Computed values

Q: What does r²SCAN give for ErFe2Co3 [P6/mmm] (remark: 4f moments left out)?
A: The frozen-geometry energy gain of ferromagnetic over antiparallel order is 163.0 meV per magnetic atom, the change in the magnetic energy difference (antiparallel minus parallel) per 1% volume increase is -0.63 meV per magnetic atom and the FM/AFM ratio of local magnetic moment magnitudes is 1.06.

Q: What does r²SCAN give for rhombohedral Co3MnSi4 [#146]?
A: The frozen-geometry energy gain of ferromagnetic over antiparallel order is 27.0 meV per magnetic atom, the change in the magnetic energy difference (antiparallel minus parallel) per 1% volume increase is -0.46 meV per magnetic atom, the FM/AFM ratio of local magnetic moment magnitudes is 1.23 and the volume change on going from antiparallel to parallel spin order is -0.15 %.